{"formula": "LiSbCr2O6", "sg": "Cmm2, no. 35", "xc": "PBE+U", "largest single-site spin moment (m_max) [μB]": 2.160}
{"formula": "lithium indium iron oxide Li4In3FeO8", "sg": "C2/m, no. 12", "xc": "r2SCAN", "largest single-site spin moment (m_max) [μB]": 4.130}